First-principles data

optB88-vdW run on Pb2MgSSe2 (Imm2) finished: calculated band gap = 0.77 eV
HSE06 run on CaRhZn5 (P4/mmm) finished: calculated band gap = 0.00 eV
HSE06 run on ordered CaAs0.25P2.75 (P1), (100)-plane biaxial strain: +2%, cell clamped out of plane finished: calculated band gap = 1.81 eV
EV93 run on In3AlSb3As (Cm), uniaxial [100] strain of -1% finished: calculated band gap = 0.43 eV
GGA-PBEsol run on MgZr2Rh (P4mm), +1.5% strain along [110], no Poisson relaxation finished: calculated band gap = 0.00 eV
PBE0 run on PbCd5S6 (R3) finished: calculated band gap = 2.49 eV
HSE06 run on ZrPd3 (Pm-3m) finished: calculated band gap = 0.00 eV
r²SCAN-L run on LuSc3N4 (P4/mmm) (remark: doubtful: so small a gap may close between the k-points) finished: calculated band gap = 0.04 eV